First-principles data

Si–Sb pair (neutral atoms, isolated), lowest electronic state found, head-on collision, by centre-of-mass energy
functional: scalar-relativistic Hartree-Fock
remark: not checked against measurements
distance of closest approach (at 1000 eV): 0.555 Å

wz-AlN with a cation-site Sb concentration of 4.17%, stress-free, one quasi-random Al46Sb2N48 cell, single domain
functional: DFT-HSE06
remark: the same calculation in r2SCAN+rVV10 missed its lab check
piezoelectric constant d33: 4.1 pm/V
piezoelectric constant d31: -1.8 pm/V
piezoelectric constant d15: -1.9 pm/V
piezoelectric constant d33,f of a clamped film (along c): 3.07 pm/V

gas-phase reaction [Sc(tBu)3]2 → 2 Sc(tBu)3
functional: a collision-limit estimate on ωB97M-V//PBE0-D3(BJ)
remark: not checked against measurements; the functionals disagree widely; a species has a lower, rearranged form
log10 of an upper bound on the high-pressure rate constant in s⁻¹ (200 °C): 7.8
log10 of an upper bound on the high-pressure rate constant in s⁻¹ (300 °C): 10.2
log10 of an upper bound on the high-pressure rate constant in s⁻¹ (400 °C): 11.9

SiMe3(NMe2) adsorbed on Si(100)-(2×1), with one OH and one H on each dimer, and every OH on the same side of the row, coverage 0.85 per nm², intact
functional: r2SCAN+rVV10
deformation energy of the surface: 0.21 eV
deformation energy of the adsorbate: 0.04 eV
interaction energy of the deformed adsorbate and surface: -1.06 eV
nonlocal dispersion term of the adsorption energy: -0.35 eV

amorphous ZrO₂/amorphous Al₂O₃ heterostructure, Al atom (bonded to 5 O at 1.76 to 1.90 Å; 4.4 Å from the defect's centre; 0.3 Å into the amorphous Al2O3 from the interface) at interstitial H (charge +1; 1.6 Å into the amorphous Al2O3 from the interface) in a stack
functional: HSE06 ΔSCF
remark: atoms' shifts narrowly missed their lab check; one small model of the interface; the frozen core made Al's shifts 12% off in test molecules
core-level Al 2p binding-energy shift (relative to the mean line inside the amorphous Al2O3 without the defect): -0.48 eV

Cu2O(100) with 5.6 bridging OH per nm² (a model of copper's native oxide), reaction MoCp2H2 → MoH(C5H5)2* + H* (MoCp2H2 = bis(cyclopentadienyl)dihydridomolybdenum), 1.43 nm² cell
functional: optB88-vdW//r2SCAN+rVV10
remark: r2SCAN+rVV10 missed its lab check on barriers; a lower path may exist
activation barrier (from the adsorbed state): 1.71 eV
transition-state energy (relative to the separated reactants): 0.65 eV

gas-phase silylation reaction CuCl + SiHCl₃ → Cu(SiCl₃) + HCl
functional: ωB97X-D3(BJ)
activation entropy at 298 K and 1 bar (from separated reactants, singlet path): -128.0 J/(mol K)
zero-point contribution to the activation enthalpy (from separated reactants, singlet path): -4.6 kJ/mol

Ar–Ru pair (neutral atoms, isolated), lowest electronic state found, relative to the separate atoms
functional: scalar-relativistic LDA
remark: not checked against measurements
interaction energy (1.2 Å apart): 44.89 eV
interaction energy (1.3 Å apart): 29.04 eV
interaction energy (1.4 Å apart): 18.78 eV
interaction energy (1.5 Å apart): 12.06 eV
interaction energy (1.6 Å apart): 7.599 eV
interaction energy (1.8 Å apart): 2.648 eV